a-SiO$_{2}$ with a FePd overlayer by r2SCAN with HSE06 band edges (remark: a learned potential made the glass; doubtful) → hole barrier 4.758 eV
a-ZrO$_{2}$ with a Sc$_{3}$Mo overlayer by r2SCAN with HSE06 band edges (remark: a learned potential made the glass; doubtful) → hole barrier 4.287 eV
P6/mmm NbAu2(10-10) on Pnma PbBr2(001) by r2SCAN+rVV10 with HSE06 band edges (remark: this method failed a lab check: a barrier's change between two metals on one substrate) → hole barrier 3.01 eV
a-La$_{0.8}$Zr$_{0.2}$O$_{0.97}$N$_{0.42}$/GaN by r2SCAN with hybrid band edges (remark: a learned potential made the glass) → hole barrier -0.922 eV
a-HfO$_{2}$ with a BeNb overlayer by r2SCAN with HSE06 band edges (remark: a learned potential made the glass; doubtful) → hole barrier 4.257 eV
a-Al$_{2}$O$_{3}$ with a crystalline PtV overlayer by r2SCAN with HSE06 band edges (remark: a learned potential made the glass; doubtful) → hole barrier 3.868 eV
a-HfO$_{2}$ with a crystalline Zr$_{3}$MoC$_{4}$ overlayer, with 4.5 interfacial O atoms per nm² by r2SCAN with HSE06 band edges (remark: a learned potential made the glass; doubtful) → hole barrier 4.405 eV
Ni3Tc on amorphous HfSiO4 by r2SCAN with HSE06 band edges (remark: a learned potential made the glass; doubtful) → hole barrier 4.102 eV
a-HfO$_{2}$ with a crystalline RhW overlayer, with 2 interfacial O atoms per nm² by r2SCAN with HSE06 band edges (remark: a learned potential made the glass; doubtful) → hole barrier 3.429 eV
a-HfO$_{2}$ with a PtRu overlayer by r2SCAN with HSE06 band edges (remark: a learned potential made the glass; doubtful) → hole barrier 3.102 eV
a-HfO$_{2}$ with a crystalline AlRu overlayer, with 4.5 interfacial O atoms per nm² by r2SCAN with HSE06 band edges (remark: a learned potential made the glass; doubtful) → hole barrier 3.60 eV
a-ZrO$_{2}$ with a crystalline W overlayer by r2SCAN with HSE06 band edges (remark: a learned potential made the glass; doubtful) → hole barrier 3.874 eV